Calculated properties

amorphous InGaZnO4 with a low mass density of 5.53 g cm⁻³, Ga atom (bonded to 4 O; 3.93 Å from the defect) at an O vacancy holding two H (charge 0; as two H on metals; the missing O was bonded to 1 Ga and 2 Zn; nearest metals Zn at 1.7 Å, Ga at 2.2 Å, Zn at 2.6 Å, Zn at 3.3 Å and Ga at 3.7 Å) by HSE06 on r2SCAN geometries (remark: such values missed their lab check; a learned potential made the glass; includes a lasting rearrangement of the glass) -> ⁷¹Ga quadrupolar coupling constant C_Q -19.5 MHz
aqueous-phase deprotonation [Zn(NH3)3(H2O)3]²⁺ → [Zn(NH3)3(OH)]⁺ + H⁺ + 2 H2O by r2SCAN-D4/SMD//B3LYP-D4 with 12 explicit outer waters (remark: the same calculation in ωB97M-V/SMD missed its lab check; the method's mean absolute error on like measurements is 2.6 log units) -> pKa (25 °C) 6.6
hydroxylated monoclinic ZrO2(-111) with 4.5 bridging OH nm⁻², H2 adsorbed on a full inhibitor layer of acetylacetone (enol) (bound by Hacac + OH* → C5H7O2* + H2O; 3.0 per nm²), 1.33 nm² of surface per supercell by r2SCAN+rVV10 (remark: this method missed its lab check on layers' densities and losses) -> ΔE_ads for the molecularly adsorbed state (negative = stable) -0.07 eV
amorphous WO3, OH coverage 4.1 nm⁻² (native WOx model), reaction MoO2Br2 → MoO2Br* + Br*, 1.46 nm² of surface per supercell by optB88-vdW//r2SCAN+rVV10 (remark: r2SCAN+rVV10 missed its lab check on barriers; a lower path may exist; a structure isn't fully relaxed; one patch of a glass that a learned potential made; the saddle may be that of another motion) -> surface reaction barrier starting from the adsorbed state 0.37 eV, energy of the transition state with respect to the separated reactants -0.46 eV
gas-phase reaction Mo(NH2)5 → Mo(NH2)4 + NH2 by a collision-limit estimate on ωB97M-V//PBE0-D3(BJ) (remark: not checked against measurements) -> upper limit of log10 k∞ (k∞ in s⁻¹) at 200 °C -10.1, upper limit of log10 k∞ (k∞ in s⁻¹) at 300 °C -5.5, upper limit of log10 k∞ (k∞ in s⁻¹) at 400 °C -2.2
electron-impact dissociative attachment of YFCl2 gas forming YFCl and Cl⁻ by PBE0-D3(BJ)//ωB97X-D3(BJ) (remark: not checked against measurements) -> 0 K thermochemical limit for the reaction 1.70 eV
bare Rh(111), reaction OMe* + H* → MeOH (ligand's removal by adsorbed hydrogen; following MeOH → OMe* + H*), 0.99 nm² cell by rev-vdW-DF2//r2SCAN+rVV10 (remark: not checked against measurements; its electronic state is in doubt; r2SCAN+rVV10's magnetism here may be an artefact) -> net reaction energy to the desorbed, separated products 0.78 eV, ΔE(ads. products), pre-desorption reaction energy 0.13 eV, E_des of the gaseous product 0.65 eV
amorphous 1:1:2 indium-gallium-zinc oxide, In atom (neighbours O at 2.03, 2.13, 2.22, 2.23, 2.28 and 2.31 Å; nearest metal Zn at 3.14 Å; 4.95 Å from the defect) at an O vacancy holding one H (charge 0; as H on metal; the missing O was bonded to 3 In and 1 Zn; nearest metals Zn at 1.9 Å, In at 2.2 Å, In at 2.8 Å, In at 3.4 Å and Zn at 3.8 Å) by HSE06 on r2SCAN geometries (remark: not checked against measurements; a learned potential made the glass; this method's Ga and In couplings were 30 to 70% too small in two measured radicals; the isotropic part lacks core polarization; this form is never the stable one in HSE06) -> ¹¹⁵In isotropic hyperfine coupling constant 38.6 MHz, weakest principal hyperfine coupling to the indium-115 nucleus 36.8 MHz, principal ¹¹⁵In hyperfine coupling constant of intermediate magnitude 37.1 MHz, ¹¹⁵In A-tensor principal value (largest by absolute value) 41.9 MHz
bare Mo(110), reaction HfCpCl3 → C5H4Cl3Hf* + H* (by C-H scission; HfCpCl3 = trichloro(cyclopentadienyl)hafnium), 1.12 nm² cell by RPBE//r2SCAN+rVV10 (remark: r2SCAN+rVV10 missed its lab check on barriers; a lower path may exist; other bonds change too) -> energy of the transition state with respect to the separated reactants -0.11 eV
alpha-quartz silicon dioxide in P3221, H_i-V_Si complex, charge -1, C1 symmetry, atom: the defect's H, with 1 O as neighbours by r2SCAN meta-GGA (remark: may depend on the cell's size and k-points) -> largest principal self-force constant with all other atoms frozen 14.5 eV/Å², middle eigenvalue of the on-site force-constant matrix with all other atoms held fixed 4.50 eV/Å², lowest eigenvalue of the single-atom Hessian (all other atoms frozen) 4.13 eV/Å², harmonic ZPE(H) − ZPE(D) 73 meV
HfF4(100) with one added HfF4 unit, ligand transfer F* + BCl3 → Cl* + BFCl2, which hands Cl to the added Hf atom (originally bonded to 6 F), 1.52 nm² cell by transition-state theory on r2SCAN+rVV10 (remark: this method missed its lab check on barriers; a higher saddle may lie on the way) -> log10 of the rate per empty site in s⁻¹ for gas-phase reactant at 1 Torr crossing the barrier at 150 °C 4.5, log10 of the rate per empty site in s⁻¹ for gas-phase reactant at 1 Torr crossing the barrier at 250 °C 3.8, log10 of the rate per empty site in s⁻¹ for gas-phase reactant at 1 Torr crossing the barrier at 350 °C 3.3, log10 of the first-order rate constant in s⁻¹ for reaction of the adsorbed reactant at 150 °C 7.4, log10 of the first-order rate constant in s⁻¹ for reaction of the adsorbed reactant at 250 °C 8.7, log10 of the first-order rate constant in s⁻¹ for reaction of the adsorbed reactant at 350 °C 9.6
CH2C(O)CHC(O)O(ads) → CH2C(O)CHCO(ads) + O(ads) on the Cu(111) surface by harmonic transition-state theory on r2SCAN+rVV10//rev-vdW-DF2 (remark: the same calculation in rev-vdW-DF2 missed its lab check on barriers) -> log10 of the forward rate constant in s⁻¹ at 200 °C -0.1, log10 of the forward rate constant in s⁻¹ at 300 °C 2.4, log10 of the forward rate constant in s⁻¹ at 400 °C 4.1, 300 °C reverse rate constant per site at unit coverages, log10(k/s⁻¹) 10.8
α-Al2O3 in R-3c, interstitial Li, charge +1, no free-carrier scattering, 1e20 defects/cm³, averaged over directions by PBEsol (partly with r2SCAN force constants) + T-matrix and Boltzmann transport (remark: the same calculation in r2SCAN missed its lab check on dopants that give free carriers; the defect's scattering is probably a little low) -> lattice thermal conductivity at room temperature with defect scattering from force-constant changes only (defect mass neglected) 33.7 W/(m·K)
Si(100)-(2×1), with one H on each dimer atom, reaction Si-H* + SiH3Cl → Si-Cl* + SiH4, 1.18 nm² cell, gas at 10 Pa by transition-state theory on optB88-vdW//r2SCAN+rVV10 (remark: r2SCAN+rVV10 missed its lab check on sticking probabilities) -> Arrhenius activation energy of the reaction from the adsorbed state at 250 °C 1.62 eV, log10 of the forward rate constant from the adsorbed state (s⁻¹) at 250 °C -2.8, log10 of the backward rate constant (s⁻¹) at 250 °C -3.8, log10 of the reaction probability per surface collision at 250 °C -15.8
dissociation step *Hf(HCl)(NH2)Cl3 → *Hf(NH2)Cl3 + *HCl on the (100) facet of HfN terminated by both Hf and N by r2SCAN+rVV10//rev-vdW-DF2 (remark: the same calculation in rev-vdW-DF2 missed its lab check; the program warned about an electronic state; freeing the products takes more than this barrier; a reactant or product has no intact minimum) -> activation energy from the adsorbed reactant 0.26 eV
gaseous NiF3, name: nickel trifluoride by ωB97X-D3(BJ) -> zero-point energy correction 0.150 eV
amorphous Si3N4 with 4.3×10¹⁴ cm⁻² NH2 and 4.3×10¹⁴ cm⁻² NH, reaction [C5H7O2]* + HfI4 → I* + [C5H7O2]HfI3 at a full inhibitor layer of acetylacetone (enol) (bound by Hacac + NH2* → C5H7O2* + NH3; 3.4 per nm²), 1.16 nm² of surface per supercell by r2SCAN+rVV10 (remark: one patch of a glass that a learned potential made; the slab has a lower form) -> d_TS(Hf–O), reacting atoms 2.20 Å, d_TS(I–Si), reacting atoms 3.92 Å, d_TS(Hf–I), reacting atoms 2.88 Å, d_TS(O–Si), reacting atoms 2.81 Å
one Rh atom adsorbed on free-standing monolayer h-BN with a six-atom (one-ring) hole whose 6 rim atoms are each capped by one H by RPBE on r2SCAN+rVV10 geometries (remark: the same calculation in r2SCAN+rVV10 missed its lab check) -> E_ads at the most favorable site, referenced to the isolated atom, positive for binding 1.51 eV, energy of the transition state for crossing the sheet, with the free atom as zero -0.79 eV, energy of the lowest-energy site referenced to the adatom on the pristine sheet -0.92 eV, transition-state energy for passing through the sheet, relative to an adatom on the pristine sheet -0.20 eV
4H-silicon carbide in P63mc, Sr_Si, 4H polytype, quasicubic silicon site, -2 charge state, defect density 1 × 10²⁰ cm⁻³, without phonon-electron scattering by PBEsol (partly with r2SCAN force constants) + T-matrix and Boltzmann transport (remark: the same calculation in r2SCAN missed its lab check on dopants that give free carriers; the defect's scattering is probably a little low; from a small supercell, whose images affect the defect strongly) -> mode-averaged phonon-defect scattering rate at 2 THz with only the interatomic force constants (IFCs) perturbed 1.1 ns⁻¹, mode-averaged phonon-defect scattering rate at 3 THz with only the interatomic force constants (IFCs) perturbed 10 ns⁻¹, mode-averaged phonon-defect scattering rate at 4 THz with only the interatomic force constants (IFCs) perturbed 240 ns⁻¹, mode-averaged phonon-defect scattering rate at 6 THz with only the interatomic force constants (IFCs) perturbed 110 ns⁻¹, mode-averaged phonon-defect scattering rate at 8 THz with only the interatomic force constants (IFCs) perturbed 130 ns⁻¹, mode-averaged phonon-defect scattering rate at 12 THz with only the interatomic force constants (IFCs) perturbed 79 ns⁻¹
acetic acid adsorbed on hydroxylated β-Ga2O3(010), with 5.8 terminal OH and 5.8 bridging OH per nm², coverage 0.73 per nm², intact by r2SCAN+rVV10 (remark: not checked against measurements) -> ΔE_ads (negative means binding) -1.47 eV
amorphous In-Zn oxide (In:Zn = 1:5), O atom (bonded to 1 In and 3 Zn; 3.50 Å from the defect) at an O vacancy holding one H (charge -1; as H on metal; the missing O was bonded to 3 In; nearest metals In at 2.1 Å, In at 2.1 Å, In at 2.3 Å, In at 3.5 Å and Zn at 3.5 Å) by HSE06 on r2SCAN geometries (remark: such values missed their lab check; a learned potential made the glass; it may ionize in a larger cell; metals trap two of the electrons, and in HSE06 such forms are almost never as stable as charge +1) -> NQCC C_Q for ¹⁷O 2.84 MHz
clean Ge0.875Sn0.125(001)-2×1, strained to the lattice of Ge (−1.9%), reaction Si2H6(g) → Si2H5* + H* (dissociative adsorption) at the two atoms of one dimer (bare Ge and bare Ge), 2.56 nm² cell by transition-state theory on HSE06-D3(BJ)//r2SCAN+rVV10 (remark: r2SCAN+rVV10 missed its lab check on barriers; one random arrangement of the alloy) -> base-10 logarithm of the per-site rate (s⁻¹, per free site) of barrier crossing from the gas at 1 Torr and 300 °C 2.5, base-10 logarithm of the per-site rate (s⁻¹, per free site) of barrier crossing from the gas at 1 Torr and 400 °C 2.4, base-10 logarithm of the per-site rate (s⁻¹, per free site) of barrier crossing from the gas at 1 Torr and 500 °C 2.3, log₁₀ of the first-order rate constant for reaction from the adsorbed state, in s⁻¹, at 300 °C 7.0, log₁₀ of the first-order rate constant for reaction from the adsorbed state, in s⁻¹, at 400 °C 7.7, log₁₀ of the first-order rate constant for reaction from the adsorbed state, in s⁻¹, at 500 °C 8.3
diamond-cubic Ge in Fd-3m, interstitial F next to interstitial H, at the measured lattice, charge 0, C3v symmetry, atom: the defect's H, with 2 Ge as neighbours by r2SCAN meta-GGA (remark: the structure may be metastable in r2SCAN) -> highest local vibrational mode (LVM) frequency with only this atom allowed to move 2052 cm-1, ν̃_E (intermediate-stiffness axis, all other atoms fixed) 385 cm-1, Einstein-oscillator wavenumber ν̃_E for one atom vibrating along its axis of smallest force constant in an otherwise rigid lattice 379 cm-1
substitution step from [Hf(OH)4(H2O)2] + NH2OH to [Hf(NH2O)(OH)3(H2O)2] + H2O in water, ligand, in any protonation state: hydroxylamine by ωB97M-V/SMD//B3LYP-D4 with 12 explicit outer waters (remark: not checked against measurements, and ωB97M-V/SMD's mean absolute error on binding constants is 1.8 log units) -> log K_eq at 25 °C 5.6, standard Gibbs free energy of reaction at 25 °C -31.9 kJ mol⁻¹